Calculated properties

BaAu2P4 (barium gold phosphide) (Fddd), biaxial ε∥ = -1%, (010) plane by HSE06 hybrid DFT → longest distance from Au to its first shell of neighbours 2.359 Å, strain normal to the (010) plane 1.247 %
silver tetrachloroaurate (C2/c), biaxial ε∥ = +2%, (001) plane by r2SCAN+D3(BJ) → longest distance from Au to its first shell of neighbours 2.310 Å, strain normal to the (001) plane -2.507 %
gold(III) bromide (P-1), at 1.5 GPa by HSE06+D3 → longest distance from Au to its first shell of neighbours 2.480 Å, change in volume -12.14 %
η-AuSn4 (Ccce), +3% strain applied along the [100] axis by r2SCAN meta-GGA → longest distance from Au to its first shell of neighbours 2.913 Å, mean transverse strain -1.051 %
Au-Ag compound Au3Ag (Pmm2), at 4.5 GPa by r2SCAN meta-GGA → longest distance from Au to its first shell of neighbours 2.906 Å, change in volume -2.972 %
Ba-Au-In compound Ba2AuIn3 (Cm), at 4 GPa by r2SCAN meta-GGA (remark: doubtful: two programs disagree under PBEsol) → longest distance from Au to its first shell of neighbours 3.701 Å
AuAsO2 (P21/m), biaxial ε∥ = +0.8%, (001) plane by GGA-PBEsol → longest distance from Au to its first shell of neighbours 2.058 Å, strain normal to the (001) plane -0.888 %
V2Au (C2/m), -1.6% uniaxial strain along [001] by r2SCAN meta-GGA → longest distance from Au to its first shell of neighbours 3.251 Å, mean transverse strain 0.646 %
Au3Cu5 (Cmmm), at 9 GPa by r2SCAN meta-GGA → longest distance from Au to its first shell of neighbours 2.759 Å, change in volume -4.823 %
BaPtAu4 (Cmmm), at 4 GPa by r2SCAN meta-GGA → longest distance from Au to its first shell of neighbours 3.353 Å, change in volume -3.467 %
B19 TiAu (Pmma), biaxial ε∥ = +1%, (001) plane by r2SCAN meta-GGA → longest distance from Au to its first shell of neighbours 2.991 Å, strain normal to the (001) plane -0.901 %
AgAuBr2Cl2 (P-1), -3% biaxial strain in the (001) plane by r2SCAN+D3(BJ) → longest distance from Au to its first shell of neighbours 2.458 Å, strain normal to the (001) plane 3.380 %
gold monosulfide (C2/m), biaxial ε∥ = -2.25%, (100) plane by HSE06+D3 → longest distance from Au to its first shell of neighbours 2.343 Å, strain normal to the (100) plane 2.957 %
AuGaTe2 (gold gallium telluride) (P1), biaxial ε∥ = -0.5%, (001) plane by r2SCAN+D3(BJ) → longest distance from Au to its first shell of neighbours 3.597 Å
Ca2Pt5AuAl4 (Cmmm) by GGA-PBEsol → longest distance from Au to its first shell of neighbours 2.791 Å